DFT results

Crystal; Method; Remark; Thermal conductivity at 100 K from Allen-Feldman theory [W/mK]; Thermal conductivity at 150 K from Allen-Feldman theory [W/mK]; Thermal conductivity at 200 K from Allen-Feldman theory [W/mK]; Thermal conductivity at 250 K from Allen-Feldman theory [W/mK]; Thermal conductivity at 400 K from Allen-Feldman theory [W/mK]; Thermal conductivity at 500 K from Allen-Feldman theory [W/mK]
amorphous As0.23S0.77; r²SCAN+rVV10; "a learned potential made the glass; this method failed its lab check; its conductivities tend to be low"; 0.147; 0.159; 0.164; 0.167; 0.171; 0.172
amorphous Zr95Sr5 oxide; r²SCAN+rVV10; "a learned potential made the glass; this method failed its lab check; its conductivities tend to be low"; 0.492; 0.706; 0.857; 0.961; 1.12; 1.17